r²SCAN run on TaVNi12In2 (I4/mmm) finished: formation energy = -0.20 eV atom⁻¹
PBEsol run on TaAu2Cu (P4/mmm) finished: formation energy = -0.09 eV atom⁻¹
PET-OMAD-S (machine-learned potential) run on ZnSnAs2 (zinc tin diarsenide) (Ama2) finished: formation energy = -0.13 eV atom⁻¹ [measured: ZnSnAs2 (I-42d): formation enthalpy = -58.6 kJ/mol]
SevenNet-l3i5+D3(BJ) (machine-learned potential) run on LuScO3 (lutetium scandium oxide) (R3m) finished: formation energy = -3.63 eV atom⁻¹
r²SCAN run on YWF6 (Fm-3m) finished: formation energy = -3.04 eV atom⁻¹
PBEsol run on CrRh2S4 (Fd-3m) finished: formation energy = -0.49 eV atom⁻¹
rev-vdW-DF2 run on MgPt4PdSb (P4/mmm) (remark: doubtful: it includes the strain energy of another functional's geometry) finished: formation energy = -0.47 eV atom⁻¹
OFR2 run on TiCo2PtSi4 (Pm) (remark: doubtful: it includes the strain energy of another functional's geometry) finished: formation energy = -0.41 eV atom⁻¹
r2SCAN+D4 run on ordered Mg0.25Hg0.5Zn0.25O (Pmm2) (remark: doubtful: it includes the strain energy of another functional's geometry) finished: formation energy = -1.14 eV atom⁻¹
revTPSS run on Ag2ZnSi2 (C2/m) (remark: doubtful: it includes the strain energy of another functional's geometry) finished: formation energy = 0.27 eV atom⁻¹
N12 run on Pb2SnHg2Se5 (R3m) (remark: doubtful: it includes the strain energy of another functional's geometry) finished: formation energy = -0.27 eV atom⁻¹
r²SCAN run on Sb2CuTe4 (P3m1) (remark: doubtful: it includes the strain energy of another functional's geometry) finished: formation energy = 0.04 eV atom⁻¹
SCAN+rVV10 run on CdPo (cadmium polonide) (F-43m) finished: formation energy = -0.21 eV atom⁻¹
PET-OMat-S (machine-learned potential) run on ordered ScSi1.5Ge0.5 (Pm) finished: formation energy = -0.53 eV atom⁻¹
r2SCAN-L run on CrCoPt6 (P4mm) (remark: doubtful: it includes the strain energy of another functional's geometry) finished: formation energy = -0.13 eV atom⁻¹
r²SCAN run on CaCd2SSe2 (Imm2) finished: formation energy = -1.20 eV atom⁻¹
AM05 run on RbCaSbBr6 (P-31m) finished: formation energy = -1.50 eV atom⁻¹
PBEsol run on NbPt2Al3 (P4/mmm) finished: formation energy = -0.74 eV atom⁻¹
vdW-DF3-opt1 run on PbWS2Se2 (P-3m1) finished: formation energy = -0.14 eV atom⁻¹
LDA run on In2Ga2Al3Sb7 (R3m) (remark: doubtful: it includes the strain energy of another functional's geometry) finished: formation energy = -0.12 eV atom⁻¹
PBEsol run on Y2Sc2InN5 (C2/m) finished: formation energy = -1.52 eV atom⁻¹
rev-vdW-DF2 run on ScAlTe3 (Cmc21) finished: formation energy = -0.83 eV atom⁻¹
r²SCAN run on Ca2CrSbO6 (C2/m) finished: formation energy = -2.60 eV atom⁻¹
SevenNet-0 (machine-learned potential) run on Sr3Ta2O3S4 (P63) finished: formation energy = -2.16 eV atom⁻¹